compound	space group	system	theory	result
triclinic Ca3Cu8Ga3	P-1, No. 2	Hf atom occupying a Ca lattice site (15-fold site), 1 out of 6	rMS-RPBEl	density of states within about 0.4 eV of the Fermi energy 0.424 states/eV per atom
cubic Mg3HgTe4	P-43m, No. 215	-	r2SCANh	computed width of the largest electronic gap close to EF 2.067 eV; computed highest occupied to lowest unoccupied eigenvalue gap 2.067 eV